First-principles data

formula & space group & functional & remark & energy of mixing from GaAl2N3 and InAl2N3 in the Cmc21 structure [meV/atom] \\
\hline
monoclinic InGaAl₄N₆ & #8 & PBE+D3(BJ) & doubtful: it includes the strain energy of another functional's geometry & 9.744 \\